Formula  Space group  System  Method  Remark  Result
intermetallic VMnFeGa  F-43m  -  r2SCAN  doubtful  density of states within about 0.4 eV of the Fermi energy 0.688 states/eV per atom; spin polarisation in the vicinity of the Fermi level -27.68 %; maximum spin magnetic moment on a single atom 3.514 μB
intermetallic VPd4Au3  Fmmm  (001) biaxial strain, ε = -2%  r2SCAN  doubtful: the cells may be in different spin or electronic states, so their differences needn't come from the stated change  density of states within about 0.4 eV of the Fermi energy 0.716 states/eV per atom; maximum spin magnetic moment on a single atom 1.941 μB; energy relative to the unstrained structure 3.193 meV/atom; mean in-plane stress σ∥ (positive = tensile) -2.618 GPa
intermetallic Fe5Ni6Al  Immm  +1.5% strain along the [001] axis, no transverse cell relaxation  HSE06  -  density of states within about 0.4 eV of the Fermi energy 0.283 states/eV per atom; spin polarisation in the vicinity of the Fermi level -24.02 %; maximum spin magnetic moment on a single atom 3.362 μB
V3Te2Se2  C2/m  alternating spin-up and spin-down (010) planes  TM  -  density of states within about 0.4 eV of the Fermi energy 0.520 states/eV per atom; maximum spin magnetic moment on a single atom 1.635 μB; energy relative to the ferromagnetically initialized configuration -15.29 meV per V atom
intermetallic Fe2CoMn3  P2/m  P = 4 GPa  BLYP  -  density of states within about 0.4 eV of the Fermi energy 1.275 states/eV per atom; maximum spin magnetic moment on a single atom 1.139 μB
thallium gallium aluminum oxide TlGaAl3O8  Cm  -  r2SCAN  doubtful: the average over energy may be far from the value at the Fermi level itself, and can even change the other way  density of states within about 0.4 eV of the Fermi energy 0.421 states/eV per atom
intermetallic SrPtSn  P213  -  WC  -  density of states within about 0.4 eV of the Fermi energy 0.406 states/eV per atom
strontium tungsten tin oxide Sr4WSnO8  P4/mmm  uniaxial strain ε = +1.5% along [100]  r2SCAN  -  density of states within about 0.4 eV of the Fermi energy 0.199 states/eV per atom; energy relative to the unstrained structure 2.268 meV/atom; σ_uniaxial (tensile > 0) 3.464 GPa
TiWAl10  P312  -  PBEsol  -  density of states within about 0.4 eV of the Fermi energy 0.500 states/eV per atom; spin polarisation in the vicinity of the Fermi level -4.47 %
ReSn3S2Se6  P3m1  -  HSE06  doubtful: the average over energy may be far from the value at the Fermi level itself, and can even change the other way  density of states within about 0.4 eV of the Fermi energy 0.180 states/eV per atom
MnGa2SbO8  Cmmm  -  r2SCAN  -  density of states within about 0.4 eV of the Fermi energy 0.264 states/eV per atom; spin polarisation in the vicinity of the Fermi level 73.74 %; maximum spin magnetic moment on a single atom 2.432 μB
indium bismuth selenide InBiSe2  Pm  -  r2SCAN  -  density of states within about 0.4 eV of the Fermi energy 0.364 states/eV per atom; energy per atom referenced to the R3m-ordered phase with 40% unlike pairs 74.73 meV/atom
intermetallic TaAu3  Pmmn  -  HSE06  -  density of states within about 0.4 eV of the Fermi energy 0.262 states/eV per atom; Hill shear modulus 67.51 GPa; VRH Young's modulus 181.7 GPa; ν_VRH 0.346; longitudinal sound velocity vl (polycrystalline) 3.917 km/s; transverse sound velocity vt of the polycrystalline aggregate 1.902 km/s
Fe8InGaAl6  Fmmm  no spin  PBEsol  -  density of states within about 0.4 eV of the Fermi energy 1.430 states/eV per atom; ΔE relative to the FM-initialized calculation 38.42 meV per Fe atom
ordered ZrPtTe1.5Se2.5  Pm  +1.6% strain along the [010] axis, no transverse cell relaxation  HSE06  -  density of states within about 0.4 eV of the Fermi energy 0.104 states/eV per atom
titanium niobium aluminum carbide TiNb2AlC2  P63/mmc  shear strain of +1.12% between the [1-100] and [0001] directions  r2SCAN  -  density of states within about 0.4 eV of the Fermi energy 0.289 states/eV per atom; energy relative to the unstrained structure 0.791 meV/atom; tangential stress 1.730 GPa
MnFeCo20Ni2  Amm2  -  PBEsol  doubtful  density of states within about 0.4 eV of the Fermi energy 1.065 states/eV per atom; spin polarisation in the vicinity of the Fermi level -32.14 %; maximum spin magnetic moment on a single atom 2.277 μB
intermetallic PtCo5Al6  Cmmm  -  PBEsol  -  density of states within about 0.4 eV of the Fermi energy 0.501 states/eV per atom; spin polarisation in the vicinity of the Fermi level 21.80 %; Hill shear modulus 76.10 GPa; VRH Young's modulus 201.6 GPa; maximum spin magnetic moment on a single atom 0.339 μB; ν_VRH 0.325
Y4SnPTe2  Cmmm  ordered, space group P2/m, 62% unlike pairs  LDA  -  density of states within about 0.4 eV of the Fermi energy 0.379 states/eV per atom
Fe13Ge3  Pm-3m  +0.75% uniaxial strain along [110]  HSEsol  -  density of states within about 0.4 eV of the Fermi energy 0.334 states/eV per atom; spin polarisation in the vicinity of the Fermi level -30.12 %; maximum spin magnetic moment on a single atom 3.066 μB
chromium titanium zirconium nitride CrTi5ZrN7  R3m  -  PBEsol  -  density of states within about 0.4 eV of the Fermi energy 0.402 states/eV per atom; spin polarisation in the vicinity of the Fermi level 1.20 %; maximum spin magnetic moment on a single atom 1.944 μB
intermetallic Ta4NiCu3Al4  Amm2  P = 10 GPa  PBEsol  -  density of states within about 0.4 eV of the Fermi energy 0.741 states/eV per atom
Pt3TiTeSe7  Cm  -  BEEF-vdW  doubtful: it relaxed to a cell whose proportions differ from the given one's by over 8%  density of states within about 0.4 eV of the Fermi energy 0.175 states/eV per atom
intermetallic FeMnCo2Ni8  P-31m  -  r2SCAN  -  density of states within about 0.4 eV of the Fermi energy 0.897 states/eV per atom; spin polarisation in the vicinity of the Fermi level -66.67 %; maximum spin magnetic moment on a single atom 3.450 μB
ordered BaMg0.25Zn0.75Ge  Imm2  -  AM05  -  density of states within about 0.4 eV of the Fermi energy 0.330 states/eV per atom
V2Sn3S6Se4  P3m1  uniaxial strain ε = +2% along [11-20]  rev-vdW-DF2  doubtful: the cells may differ in a second way, such as a distortion that only some of them made, so their differences needn't come from the stated change  density of states within about 0.4 eV of the Fermi energy 0.416 states/eV per atom
Pb5Si4C3  Pm  P = 2 GPa  LAK  -  density of states within about 0.4 eV of the Fermi energy 0.218 states/eV per atom
intermetallic W3CrMn8  P3m1  -  r2SCAN  -  density of states within about 0.4 eV of the Fermi energy 1.263 states/eV per atom
ruthenium cadmium phosphide Ru6Cd5P  Immm  P = 20 GPa  PBEsol  -  density of states within about 0.4 eV of the Fermi energy 1.028 states/eV per atom; maximum spin magnetic moment on a single atom 0.000 μB
intermetallic Ta3W13  Amm2  P = 2.5 GPa  PBEsol  -  density of states within about 0.4 eV of the Fermi energy 0.407 states/eV per atom
hafnium lead selenide Hf5PbSe8  C2/m  -  HSE06  -  density of states within about 0.4 eV of the Fermi energy 0.361 states/eV per atom
In6AlP3As4  R3m  at 1 GPa  r2SCAN  -  density of states within about 0.4 eV of the Fermi energy 0.399 states/eV per atom